Calculated properties

Compound	System	Method	Remark	Initial-state In 1s binding-energy shift (relative to its element's mean in the defect-free film) [eV]	Initial-state In 1s binding-energy shift (relative to the same atom without the defect) [eV]
amorphous InGaZnO4 (cooled at 3 K/ps)	In atom (neighbours O at 2.13, 2.24, 2.25, 2.33 and 2.35 Å; H at 1.85 Å; nearest metal Ga at 3.10 Å; 1.85 Å from the defect) at an O vacancy holding one H (charge +1; as H on metal; the missing O was bonded to 3 In; nearest metals In at 1.9 Å, In at 2.2 Å, In at 2.3 Å, Ga at 2.9 Å and Ga at 3.5 Å)	DFT (r2SCAN)	not checked against measurements; a learned potential made the glass; without the cell's charged background, about 0.2 eV higher per unit of positive charge; with the core hole its sign may differ	0.54	0.41